- trigonal ZnLiSBr [P3m1, No. 156], lattice parameters set to LiCdSBr values: PBEsol theoretical band gap 1.8 eV
- rhombohedral Pb₄SSe₂Te [R3m, No. 160]: HSE06 volume per atom 30 Å^3/atom
- rhombohedral AuAg₃Pd₄ [R3̄m, No. 166]: r2SCAN electronic density of states near the Fermi level (within about 0.4 eV) 0.513 states/eV per atom, highest phonon frequency at q = 0 for the cell used in the calculation 201.1 cm^-1, alloy formation enthalpy from the R3̄m parent compounds PdAg and PdAu -14.64 meV atom⁻¹
- Hf3GeO8 [P-43m]: r2SCAN lowest optical phonon frequency at Γ (imaginary shown as negative) 106.5 cm^-1, directionally averaged lattice thermal conductivity κ_L at room temperature 7.128 W/(m K), average κ_L at room temperature (isotopically pure) 7.149 W/(m K)
- cubic ScBa₂AsO₆ [Fm3̄m, No. 225]: PET-OMat-S (machine-learned potential) (remark: without LO-TO splitting) ω_max(Γ) 674 cm^-1
- hexagonal ZnTe [P6₄22, No. 181], +2.25% shear deformation between [0001] and [11̄00]: HSE06 lowest optical phonon frequency at Γ (imaginary shown as negative) 50.82 cm^-1
- Ca2BeN2 [I4/mmm]: PBEsol (remark: doubtful) ε(0) 15
- hexagonal Mo₂Si₂C [P6₃/mmc, No. 194]: MN12-SX electronic density of states near the Fermi level (within about 0.2 eV) 0.360 states/eV per atom